Simulation summary

With r²SCAN, we obtain for trigonal Co5Pd in P-3m1 (under an applied pressure of 15 GPa) a volume of 10.9 Å³/atom.
Calculations on AgCuGa2SeSTe2 in P1 with HSE06 yield a volume of 25.4 Å³/atom.
Calculations on trigonal Zr2CN4 in P-3m1 with MACE-MPA-0 (machine-learned potential) yield a lowest optical phonon at the zone centre (negative if imaginary) of 117.1 cm⁻¹.
Calculations on ScTaO4 in I-4m2 with r²SCAN (remark: doubtful) yield an electron effective mass of 0.52 m_e.
With LAK, we obtain for cubic AgCu in Pm-3m a formation energy of 0.15 eV/atom.
With r²SCAN, we obtain for monoclinic TiNbCo2NiAl in C2/m a density of states within about 0.4 eV of the Fermi level of 0.869 states/eV per atom and a highest zone-centre vibration of the computed cell of 388.3 cm⁻¹.
With r²SCAN+rVV10, we obtain for tetragonal Ti6ReMoNi4 in I4/mmm a density of states within about 0.4 eV of the Fermi level of 0.967 states/eV per atom.
With r²SCAN, we obtain for PbSiO4 in Cmmm a volume of 10.7 Å³/atom.
With BLYP, we obtain for cubic copper(I) tetracyanoborate in P-43m (ε_[001] = -4.5%, uniaxial) a volume of 16.4 Å³/atom.
Calculations on Na2SrAsF in P4/mmm with r²SCAN (remark: doubtful: two programs disagree under PBEsol) yield a hole mass (harmonic mean over directions) of 0.364 m_e.
Calculations on TaHfWMo in F-43m (on the lattice of TaNbWMo) with r²SCAN yield a density of states within about 0.2 eV of the Fermi level of 1.057 states/eV per atom, a mean Fermi velocity of 5.938 10⁵ m/s, a Drude plasma energy (mean over directions) of 8.421 eV and a resistivity times mean free path, ρλ (mean over directions) of 4.939 10⁻¹⁶ Ω m².
With WC, we obtain for orthorhombic Ir2CuZn4 in Cmmm (lattice parameters set to Ir2AuZn4 values) a density of states within about 0.2 eV of the Fermi level of 0.274 states/eV per atom.